## amorphous phase of InGaZnO$_{4}$ (270 K/ps quench), Ga atom (neighbours O at 1.84, 1.86, 1.87 and 1.88 Å; nearest metal Zn at 2.97 Å; 4.47 Å from the defect) at an O vacancy (charge +1; the missing O was bonded to 1 Ga and 2 Zn; nearest metals Ga at 1.6 Å, Zn at 2.0 Å, Zn at 2.4 Å, Ga at 2.7 Å and Ga at 2.7 Å)
HSE06 on r²SCAN geometries results
remark: not checked against measurements; a learned potential made the glass; this method's Ga and In couplings were 30 to 70% too small in two measured radicals; the isotropic part lacks core polarization; this form is never the stable one in HSE06
Fermi contact term of the ⁶⁹Ga nucleus: 75.8 MHz
smallest-magnitude principal value of the ⁶⁹Ga hyperfine tensor: 72.5 MHz
⁶⁹Ga HFC tensor principal value of intermediate magnitude: 73.1 MHz
⁶⁹Ga hyperfine principal value (largest in magnitude): 81.9 MHz

## amorphous gallium-zinc oxide (1:1 Ga:Zn), Ga atom (neighbours O at 1.84, 1.84, 1.85 and 1.95 Å; H at 1.96 Å; nearest metal Zn at 2.84 Å; 1.96 Å from the defect) at an O vacancy holding one H (charge 0; as H on metal; the missing O was bonded to 1 Ga and 2 Zn; nearest metals Ga at 1.6 Å, Zn at 1.7 Å, Zn at 2.3 Å, Ga at 3.2 Å and Ga at 3.4 Å)
HSE06 on r²SCAN geometries results
remark: not checked against measurements; a learned potential made the glass; this method's Ga and In couplings were 30 to 70% too small in two measured radicals; the isotropic part lacks core polarization; this form is never the stable one in HSE06
Fermi contact term of the ⁶⁹Ga nucleus: -19.6 MHz
smallest-magnitude principal value of the ⁶⁹Ga hyperfine tensor: -15.3 MHz
⁶⁹Ga HFC tensor principal value of intermediate magnitude: -21.5 MHz
⁶⁹Ga hyperfine principal value (largest in magnitude): -22.2 MHz

## amorphous gallium-zinc oxide (5:1 Ga:Zn), Ga atom (neighbours O at 1.81, 1.83 and 1.86 Å; nearest metal Ga at 2.76 Å; 1.86 Å from the defect) at an O vacancy (charge +1; the missing O was bonded to 3 Ga; nearest metals Ga at 1.5 Å, Ga at 1.9 Å, Ga at 2.2 Å, Ga at 3.2 Å and Ga at 3.6 Å)
DFT-r2SCAN results
remark: not checked against measurements; a learned potential made the glass; this method's Ga and In couplings were 30 to 70% too small in two measured radicals; the isotropic part lacks core polarization; this form is never the stable one in HSE06
Fermi contact term of the ⁶⁹Ga nucleus: 934 MHz
smallest-magnitude principal value of the ⁶⁹Ga hyperfine tensor: 876 MHz
⁶⁹Ga HFC tensor principal value of intermediate magnitude: 882 MHz
⁶⁹Ga hyperfine principal value (largest in magnitude): 1044 MHz

## amorphous InGaZnO_x (In/Ga/Zn molar ratio 1/3/2), Ga atom (neighbours O at 1.82, 1.87 and 1.88 Å; nearest metal Zn at 2.92 Å; 1.76 Å from the defect) with the most spin in its sphere at an O vacancy (charge +1; the missing O was bonded to 3 In and 1 Ga; nearest metals Ga at 1.8 Å, In at 2.4 Å, In at 2.5 Å, In at 2.6 Å and Zn at 3.0 Å)
LAK on r²SCAN geometries results
remark: not checked against measurements; a learned potential made the glass; the isotropic part lacks core polarization; this form is never the stable one in HSE06
Fermi contact term of the ⁶⁹Ga nucleus: 2076 MHz
smallest-magnitude principal value of the ⁶⁹Ga hyperfine tensor: 2006 MHz
⁶⁹Ga HFC tensor principal value of intermediate magnitude: 2008 MHz
⁶⁹Ga hyperfine principal value (largest in magnitude): 2214 MHz

## am-Ga$_{2}$O$_{3}$, Ga atom (neighbours O at 1.88, 1.89, 1.90, 2.01 and 2.09 Å; nearest metal Ga at 2.80 Å; 4.26 Å from the defect) at an O vacancy (charge +1; the missing O was bonded to 2 Ga; nearest metals Ga at 1.8 Å, Ga at 1.9 Å, Ga at 2.6 Å, Ga at 3.6 Å and Ga at 3.6 Å)
DFT-r2SCAN results
remark: not checked against measurements; a learned potential made the glass; the structure isn't a minimum in HSE06; this method's Ga and In couplings were 30 to 70% too small in two measured radicals; the isotropic part lacks core polarization; this form is never the stable one in HSE06
Fermi contact term of the ⁶⁹Ga nucleus: 26.7 MHz
smallest-magnitude principal value of the ⁶⁹Ga hyperfine tensor: 25.2 MHz
⁶⁹Ga HFC tensor principal value of intermediate magnitude: 25.3 MHz
⁶⁹Ga hyperfine principal value (largest in magnitude): 29.4 MHz

## amorphous indium-gallium oxide (1:5 In:Ga), Ga atom (neighbours O at 1.83, 1.84, 1.87 and 1.91 Å; nearest metal Ga at 3.07 Å; 4.69 Å from the defect) at an O vacancy (charge +1; the missing O was bonded to 3 Ga; nearest metals Ga at 1.7 Å, Ga at 1.9 Å, Ga at 2.3 Å, In at 3.5 Å and Ga at 3.7 Å)
DFT-r2SCAN results
remark: not checked against measurements; a learned potential made the glass; this method's Ga and In couplings were 30 to 70% too small in two measured radicals; the isotropic part lacks core polarization; this form is never the stable one in HSE06
Fermi contact term of the ⁶⁹Ga nucleus: 32.9 MHz
smallest-magnitude principal value of the ⁶⁹Ga hyperfine tensor: 31.2 MHz
⁶⁹Ga HFC tensor principal value of intermediate magnitude: 31.6 MHz
⁶⁹Ga hyperfine principal value (largest in magnitude): 35.7 MHz

## amorphous gallium-zinc oxide (1:5 Ga:Zn), Ga atom (neighbours O at 1.84, 1.85 and 1.89 Å; nearest metal Zn at 2.93 Å; 1.84 Å from the defect) with the most spin in its sphere at an O vacancy (charge +1; the missing O was bonded to 1 Ga and 2 Zn; nearest metals Ga at 1.8 Å, Zn at 2.0 Å, Zn at 2.7 Å, Zn at 2.8 Å and Zn at 2.8 Å)
DFT-r2SCAN results
remark: not checked against measurements; a learned potential made the glass; this method's Ga and In couplings were 30 to 70% too small in two measured radicals; the isotropic part lacks core polarization; this form is never the stable one in HSE06
Fermi contact term of the ⁶⁹Ga nucleus: 1835 MHz
smallest-magnitude principal value of the ⁶⁹Ga hyperfine tensor: 1769 MHz
⁶⁹Ga HFC tensor principal value of intermediate magnitude: 1771 MHz
⁶⁹Ga hyperfine principal value (largest in magnitude): 1965 MHz

## amorphous indium-gallium oxide (1:2 In:Ga), Ga atom (neighbours O at 1.84, 1.85 and 1.87 Å; nearest metal Ga at 2.75 Å; 1.77 Å from the defect) with the most spin in its sphere at an O vacancy (charge +1; the missing O was bonded to 2 In and 2 Ga; nearest metals Ga at 1.8 Å, In at 2.1 Å, In at 2.2 Å, Ga at 2.5 Å and Ga at 3.8 Å)
LAK on r²SCAN geometries results
remark: not checked against measurements; a learned potential made the glass; the isotropic part lacks core polarization; this form is never the stable one in HSE06
Fermi contact term of the ⁶⁹Ga nucleus: 1526 MHz
smallest-magnitude principal value of the ⁶⁹Ga hyperfine tensor: 1458 MHz
⁶⁹Ga HFC tensor principal value of intermediate magnitude: 1463 MHz
⁶⁹Ga hyperfine principal value (largest in magnitude): 1658 MHz

## amorphous InGaZnO_x (In/Ga/Zn molar ratio 1/3/6), Ga atom (neighbours O at 1.80, 1.85, 1.85 and 1.88 Å; nearest metal Zn at 2.94 Å; 2.54 Å from the defect) at interstitial H (charge 0; as H on metal; nearest metals Zn at 1.7 Å, Zn at 1.7 Å, Ga at 2.5 Å, Zn at 2.9 Å and In at 3.4 Å)
HSE06 on r²SCAN geometries results
remark: a learned potential made the glass; the structure isn't a minimum in HSE06; this method's Ga and In couplings were 30 to 70% too small in two measured radicals; the isotropic part lacks core polarization; this form is never the stable one in HSE06
Fermi contact term of the ⁶⁹Ga nucleus: -29.2 MHz
smallest-magnitude principal value of the ⁶⁹Ga hyperfine tensor: -28.6 MHz
⁶⁹Ga HFC tensor principal value of intermediate magnitude: -29.6 MHz
⁶⁹Ga hyperfine principal value (largest in magnitude): -29.6 MHz

## amorphous InGaZnO_x (In/Ga/Zn molar ratio 1/4/1), Ga atom (neighbours O at 1.90, 1.94, 1.99 and 2.03 Å; nearest metal In at 3.03 Å; 1.85 Å from the defect) with the most spin in its sphere at an O vacancy (charge +1; the missing O was bonded to 2 Ga; nearest metals Ga at 1.9 Å, Ga at 2.4 Å, Zn at 2.7 Å, Ga at 2.9 Å and Zn at 3.0 Å)
HSE06 on r²SCAN geometries results
remark: not checked against measurements; a learned potential made the glass; this method's Ga and In couplings were 30 to 70% too small in two measured radicals; the isotropic part lacks core polarization; this form is never the stable one in HSE06
Fermi contact term of the ⁶⁹Ga nucleus: 2478 MHz
smallest-magnitude principal value of the ⁶⁹Ga hyperfine tensor: 2418 MHz
⁶⁹Ga HFC tensor principal value of intermediate magnitude: 2419 MHz
⁶⁹Ga hyperfine principal value (largest in magnitude): 2597 MHz